Task: estimate the LAK on r2SCAN geometries result for an O atom (bonded to 2 In, 1 Ga and 1 Zn at 1.90 to 2.31 Å) in amorphous InGaZnO4 (cooled at 3 K/ps) (defect-free, quenched sample 5) (remark: such values missed their lab check; a learned potential made the glass; the sign means little, as η is near 1).
Answer: quadrupole coupling C_Q of ¹⁷O 2.82 MHz

Task: estimate the r2SCAN+rVV10 result for an adsorbed iridium cluster of 5 atoms on clean AlN(10-10) (unreacted adsorbed state) (remark: this method missed its lab check; a larger cell may hold a lower, longer shape).
Answer: energy of the heaped or upright form less the flat-lying form 0.00 eV

Task: estimate the hybrid DFT (HSE06) result for A15 trimolybdenum silicide (remark: not checked against measurements).
Answer: ballistic conductance per area (across the (001) plane) 0.808 ×10¹⁵ S/m², ballistic conductance per area (across the (110) plane) 0.765 ×10¹⁵ S/m², ballistic conductance per area (across the (111) plane) 0.764 ×10¹⁵ S/m² and ballistic conductance per area (mean over all planes) 0.779 ×10¹⁵ S/m²

Q: What does PBEsol on r2SCAN+rVV10 geometries give for Al substituting for Hf paired with an O vacancy at the 180° domain wall on (010) in polar orthorhombic (Pca2₁) Hf0.5Zr0.5O2 (with the tetragonal pattern reversed and the polar layers in register, which is locally Pbca, cations ordered in planes that alternate along c, charge +1, defect at (0, 0, 0) and (-0.25, -0.25, -0.25) of the non-polar parent's cell, 3-fold O site, one defect per 53 Å² of wall) (remark: not checked against measurements; the defect partly reverses its neighbours; the defect changes its form as the wall passes; the defect's form is only metastable; uncorrected for its images' field, which can attract the wall)?
A: The size of its energy difference between the two domains is 0.255 eV.